## Cs$_8$AuTl$_6$In$_5$ (space group R$\bar{3}$c)
r2SCAN+rVV10 results
formation energy per atom: -0.23 eV atom⁻¹